{"formula": "triclinic BaSr(O₂)₂", "sg": "P1̄", "xc": "DFT-r2SCAN", "ΔHf [eV/atom]": -2.07}
{"formula": "NaLaSe2", "sg": "C2/m", "xc": "r²SCAN+rVV10", "ΔHf [eV/atom]": -1.98}
{"formula": "tetragonal MgAlBO₄", "sg": "I4̄", "xc": "DFT-r2SCAN", "ΔHf [eV/atom]": -2.96}
{"formula": "rhombohedral Ni₆V₂W₂O₁₇", "sg": "R32", "xc": "r²SCAN+U+rVV10", "ΔHf [eV/atom]": -1.70}
{"formula": "Al2VO4", "sg": "Imma", "xc": "r²SCAN+U", "ΔHf [eV/atom]": -2.99}
{"formula": "trigonal GeSb₄Se₇", "sg": "P3̄m1", "xc": "optB86b-vdW", "ΔHf [eV/atom]": -0.26}
{"formula": "hexagonal ZnTaSi₂N₄", "sg": "P6̄m2", "xc": "DFT-r2SCAN", "ΔHf [eV/atom]": -0.99}
{"formula": "NaHf3N4", "sg": "P63mc", "xc": "DFT-r2SCAN", "ΔHf [eV/atom]": -1.72}
{"formula": "YWN3", "sg": "Pnma", "xc": "DFT-r2SCAN", "ΔHf [eV/atom]": -1.22}
{"formula": "rhombohedral Tl₃SbS₃", "sg": "R3m", "xc": "r²SCAN+rVV10", "ΔHf [eV/atom]": -0.43}
{"formula": "tetragonal GaZr₂AsTeS", "sg": "P4̄m2", "xc": "DFT-r2SCAN", "ΔHf [eV/atom]": -1.18}
{"formula": "YNi3P3", "sg": "I4/mmm", "xc": "DFT-PBEsol", "ΔHf [eV/atom]": -0.90}
{"formula": "monoclinic Cu₁₆Hg₈Si₇PoTe₃₂", "sg": "Cm", "xc": "HSEsol", "ΔHf [eV/atom]": -0.19}
{"formula": "orthorhombic ScNiAs", "sg": "Pnma", "xc": "DFT-r2SCAN", "ΔHf [eV/atom]": -1.09}
{"formula": "Ca2InGaO5", "sg": "Ima2", "xc": "DFT-r2SCAN", "ΔHf [eV/atom]": -2.50}
{"formula": "Sr2Y2Sc6In4O3", "sg": "I4/mmm", "xc": "DFT-r2SCAN", "ΔHf [eV/atom]": -1.46}